According to RPBE//r²SCAN+rVV10, the reaction Al(py)2* + 3 F* → Al vacancy + AlF3(py)2(g) (py = pyridine) at a top Al atom (originally bonded to 3 F and 3 O) on F-terminated α-Al2O3(0001) (10.2 F/nm²) (in a rebuilt form of the surface, 1.37 nm² cell) (remark: not checked against measurements; a state may be metastable; the starting site has a lower form; the surface has many rebuilt forms, and lower ones may exist) has an energy to desorb the etch product of 1.85 eV.
At the LAK on r²SCAN geometries level, an O atom (bonded to 2 In and 2 Zn; 3.15 Å from the defect) at an O vacancy (charge 0; the missing O was bonded to 1 In, 1 Ga and 2 Zn; nearest metals Ga at 1.6 Å, In at 1.7 Å, Zn at 2.4 Å, Zn at 2.5 Å and Zn at 3.5 Å) in amorphous mixed oxide of indium, gallium and zinc in the atomic proportions 4:1:1 (remark: such values missed their lab check; a learned potential made the glass) shows a ¹⁷O quadrupole coupling constant (C_Q) of -1.63 MHz.
At the r²SCAN+rVV10 level, polar orthorhombic (Pca21) ZrO2 with Er on 6.25% of the cation sites and compensating vacancies on 1.56% of the O sites ((001) film at +2% biaxial strain, one quasi-random Zr30Er2O63 cell, single domain, axis 1 the long one and 3 along the polarization as counted from fluorite) (remark: not checked against measurements) shows an effective piezoelectric coefficient d33,f of a clamped film along the film normal of -6.15 pm/V.
At the r²SCAN+rVV10 level, the reaction O-H* + GeH4 → O-GeH3* + H2 on model SiOCH: methylated a-SiO2, 2.8 Si-CH3 nm⁻², 1.4 OH nm⁻² (1.45 nm² cell) (remark: one patch of a glass that a learned potential made; the slab may have a lower form) shows a d(Ge–O) of the new bond in the product of 1.79 Å.